a-InGaZnO4 (low density, 4.75 g/cc), In atom (neighbours O at 2.09, 2.09, 2.12, 2.13 and 2.23 Å; nearest metal Ga at 2.98 Å; 2.83 Å from the defect) at interstitial H (charge 0; as H on metal; nearest metals Zn at 1.7 Å, In at 2.6 Å, In at 2.8 Å, In at 3.0 Å and Ga at 3.2 Å) by LAK on r2SCAN geometries (remark: a learned potential made the glass; the structure isn't a minimum in HSE06; this form is never the stable one in HSE06) => site-projected s spin magnetisation (PAW sphere) -0.002 electrons, on-site p spin magnetisation within the PAW radius -0.002 electrons, local d spin magnetization in the PAW sphere 0.000 electrons
amorphous SiO2 with 4.1 OH per nm², reaction O-H* + MoCl5 → O-MoCl4* + HCl at a full inhibitor layer of acetic acid (bound by AcOH + OH* → C2H3O2* + H2O; 3.4 per nm²), 1.45 nm² cell by HSE06-D3(BJ)//r2SCAN+rVV10 (remark: not checked against measurements; one patch of a glass that a learned potential made; the slab has a lower form) => transition-state energy relative to the separated reactants 1.42 eV, E_a from the adsorbed state 2.59 eV, shift of the transition-state energy by the inhibitor, inhibited less uninhibited surface, each at its best site 1.93 eV, final-state energy with products adsorbed, relative to reactants at infinite separation -0.03 eV, ΔE, separated reactants → separated products 0.48 eV
bare monoclinic HfO2(-111), C atom (bonded to 3 H and C; 1.8 Å above the adsorbate-free surface's top heavy atom) of intact adsorbed GaEt3, coverage 0.76 per nm² by PBEsol ΔSCF on r2SCAN+rVV10 geometries (remark: not checked against measurements) => C 1s BE shift from TEGa vapor (reference atom: C bonded to 3 H and C) -0.65 eV
reaction MoO2(acac)2(g) + 1/6 O3(g) → Mo(s) + 7/2 CH3CHO(g) + 3 CO(g), acac: acetylacetonate by r2SCAN+rVV10//rev-vdW-DF2 (remark: this method missed its lab check, putting depositions too far uphill) => reaction energy (electronic) 5.94 eV, ΔG_rxn (200 °C, each gas at 1 bar) 1.23 eV, ΔG_rxn (300 °C, each gas at 1 bar) 0.35 eV, ΔG_rxn (400 °C, each gas at 1 bar) -0.53 eV
Σ35 (513)[11-2] symmetric tilt grain boundary in diamond-cubic Si by PBEsol (remark: not checked against measurements) => grain boundary energy per unit area 0.384 J/m²
rhombohedral barium metatitanate in R3m, no. 160, substitutional boron impurity at the oxygen site by r²SCAN => Bader charge of the B atom in charge state +5 2.37 e, Bader charge of the B atom in charge state -2 -1.11 e, Bader charge of the B atom in charge state -3 -1.24 e
gas-phase EI fragmentation GaH3(OH2) + e⁻ → [GaH2(OH2)]⁺ + H + 2e⁻ by PBE0-D3(BJ)//ωB97X-D3(BJ) (remark: not checked against measurements) => thermochemical onset at 0 K 9.18 eV
hcp elemental ruthenium, interstitial carbon diffusion, path: the lowest for long-range travel along one line by PBEsol (remark: a rival form or path lies close; this method missed its lab check) => migration barrier at a hydrostatic volumetric strain of -1.5% 1.666 eV, migration barrier at a hydrostatic volumetric strain of +1.5% 1.531 eV, activation energy for migration under -2% biaxial strain in the (001) plane 2.219 eV, activation energy for migration under +2% biaxial strain in the (001) plane 1.101 eV, activation energy for migration with uniaxial stress along [100] giving -1% strain 1.691 eV, activation energy for migration with uniaxial stress along [100] giving +1% strain 1.489 eV